Calculated properties

orthorhombic Pb3CdSn2Te3Se3 in No. 38 / WC (remark: doubtful: it includes the strain energy of another functional's geometry) / energy of mixing from Pb3CdSn2Te6 and Pb3CdSn2Se6 in the Cmmm structure 23.43 meV/atom